Computed values

- orthorhombic Cs4CuAg3O4 in Fmm2, no. 42: DFT-PBEsol transverse speed of sound in a polycrystal 1.310 km/s, elastic Debye temperature 148.5 K
- cubic HfTiMoNi(110) surface in F-43m, no. 216, 8.8 Å thick film: HISS (remark: doubtful: it includes the strain energy of another functional's geometry) surface energy 2.4 J/m²
- RbH2OF in Pnma, (010) surface, 8.3 Å film: DFT-r2SCAN electron affinity 0.8 eV
- tetragonal RbK2Mn2F7 in I4/mmm, no. 139, Ga incorporated on the Mn sublattice (Ga_Mn), 1 out of 4: r2SCAN+rVV10 (remark: not the ground state; doubtful: the run may have ended in a false, metastable or unconverged electronic or spin state) substitution energy 2.7 eV
- rhombohedral TaVMo2O11 in R3m, no. 160, two-dimensional crystal, N = 2 layers: vdW-DF-C09 calculated smallest direct gap 1.042 eV
- FeGeO3 clinopyroxene(110) surface, 13.0 Å thick film: DFT-r2SCAN density of states within about 0.2 eV of the Fermi level 0.115 states/eV per atom, spin polarisation near the Fermi level -91.99 %, largest spin moment on one atom 3.601 μB
- monoclinic LaTl2P2S7 in C2/m, no. 12, neutral missing P atom (v_P) (next to 4 S), simulation box of 24 atoms: DFT-HSE06 (remark: doubtful) calculated widest gap near the Fermi level 1.074 eV, net spin moment of the cell 0.000 μB, largest spin moment on one atom 0.000 μB
- 4H-Ag(10-11) surface, 6.6 Å thick film: DFT-r2SCAN mean distance to the nearest neighbour 2.845 Å, distance between the film's outermost nuclei 5.033 Å, shortest distance between two atoms 2.836 Å